First-principles data

compound & symmetry & case & functional & result & observed \\
\hline
rutile tin(IV) oxide & - & Zr-on-Sn substitution, site fraction 1/8 & HSE & computed maximum bandgap in the neighbourhood of the Fermi energy 3.233 eV; computed E_gap (HOMO-LUMO) 3.233 eV & SnO2 (P42/mnm): band gap = 3.5 eV (n-type electrode) \\
PtSeTe & C2/m & Ga-on-Pt substitution (next to 6 Se), site fraction 1/12 & r2SCAN+D3(BJ)-ATM & N(E) within ~0.4 eV of EF 0.251 states/eV per atom & - \\
NiV (100) surface & P4/nmm & 8.8 Å thick & r2SCAN+rVV10 & electron work function 4.18 eV & - \\
TiSc2As3 & I4/mmm & - & r2SCAN+rVV10 & N(E) within ~0.2 eV of EF 0.420 states/eV per atom & - \\